Calculated properties

[PBEsol] MoCrSi2 (P21), (001) surface, 9.4 Å film: surface formation energy = 2.50 J m-2
[PET-OMat-S (machine-learned potential)] Y2Ni2Al (Immm), (100) facet, 4.1 Å thin film: surface formation energy = 1.26 J m-2
[PBE] rock salt CsCl, (001) facet, 3.5 Å thin film (remark: doubtful: it includes the strain energy of another functional's geometry): surface formation energy = 0.09 J m-2
[PET-OMat-S (machine-learned potential)] ZrPtSi2 (Pmn21), (110) surface, 10.0 Å film: surface formation energy = 1.08 J m-2
[PBE] TiCrS2 (P-3m1), (10-10) facet, 8.8 Å thin film: surface formation energy = 0.64 J m-2
[PBEsol] Hf4NbC3N2 (Imm2), (010) surface, 6.8 Å film: surface formation energy = 1.82 J m-2
[PBE] WSiC2 (P6_3mc), (11-20) facet, 4.7 Å thin film: surface formation energy = 1.97 J m-2
[PBEsol] chalcopyrite ZnSnSb2, (110) facet, 6.7 Å thin film: surface formation energy = 0.55 J m-2
[rSCAN] LiAgF2 (Pmn2_1), (100) facet, 9.4 Å thin film (remark: doubtful: it includes the strain energy of another functional's geometry): surface formation energy = 0.41 J m-2
[EAM (force field)] Cu3Au-type AuAg3, (111) facet, 4.7 Å thin film: surface formation energy = 0.93 J m-2
[PBE] SrIn2As2 (P6_3/mmc), (11-20) facet, 6.5 Å thin film: surface formation energy = 0.67 J m-2
[PBEsol] ordered MoGe0.5Si1.5 (Amm2), (010) facet, 4.6 Å thin film: surface formation energy = 2.21 J m-2
[PBEsol] Zr2NiZnGe2 (Immm), (010) facet, 7.7 Å thin film: surface formation energy = 2.08 J m-2
[PW91] CuPt-type In0.5Al0.5P, (11-20) facet, 8.0 Å thin film (remark: doubtful: it includes the strain energy of another functional's geometry): surface formation energy = 0.70 J m-2
[PBE] VPtNi (Imm2), (010) facet, 9.1 Å thin film: surface formation energy = 2.72 J m-2
[LDA] ordered Ta0.5Nb0.5N (P-6m2), (11-20) facet, 5.8 Å thin film: surface formation energy = 3.47 J m-2
[LDA] CoFe2 (Cmmm), (010) surface, 17.6 Å film: surface formation energy = 2.91 J m-2
[SevenNet-l3i5 (machine-learned potential)] B20 NiSi (P2_13), (001) facet, 9.0 Å thin film: surface formation energy = 0.77 J m-2
[PBE] β-ZrSi (Cmcm), (110) surface, 10.5 Å film (remark: doubtful: it includes the strain energy of another functional's geometry): surface formation energy = 2.43 J m-2
[LDA] face-centered cubic Al, (311) facet, 8.5 Å thin film (remark: doubtful: it includes the strain energy of another functional's geometry): surface formation energy = 1.25 J m-2; vs measured: Al (Fm-3m): mean surface energy 1.14 J/m² (in ultra high vacuum or helium)
[MACE-MPA-0 (machine-learned potential)] VCrH (Cm), (010) surface, 5.8 Å film: surface formation energy = 2.72 J m-2
[r2SCAN] ordered Ta0.5Nb0.5 (Cmmm), (010) facet, 13.9 Å thin film: surface formation energy = 2.40 J m-2
[MACE-MPA-0 (machine-learned potential)] L10 PdPt, (110) facet, 5.8 Å thin film: surface formation energy = 1.81 J m-2
[PBE+rVV10L] Pb3SeTe2 (I4/mmm), (110) surface, 9.5 Å film (remark: doubtful: it includes the strain energy of another functional's geometry): surface formation energy = 0.33 J m-2
[LDA] Al2CS (R3m), (11-20) surface, 3.4 Å film (remark: doubtful: it includes the strain energy of another functional's geometry): surface formation energy = 0.90 J m-2
[PBE] MgHg4S5 (R3m), (11-20) surface, 4.2 Å film: surface formation energy = 0.17 J m-2
[PBEsol] rock salt AlN, (110) facet, 4.3 Å thin film: surface formation energy = 3.69 J m-2
[revPBE] In5P3Bi2 (I-4m2), (100) surface, 8.8 Å film (remark: doubtful: it includes the strain energy of another functional's geometry): surface formation energy = 0.27 J m-2
[r2SCAN] GaAlBi2 (P3m1), (11-20) surface, 6.7 Å film: surface formation energy = 0.40 J m-2
[PBEsol] TaW2 (Fmmm), (001) facet, 20.3 Å thin film: surface formation energy = 3.48 J m-2
[PBE] Ca2NCl (P-3m1), (11-20) surface, 7.2 Å film: surface formation energy = 0.78 J m-2
[LDA] Ba2Sn (Pnma), (010) facet, 8.5 Å thin film (remark: doubtful: it includes the strain energy of another functional's geometry): surface formation energy = 0.72 J m-2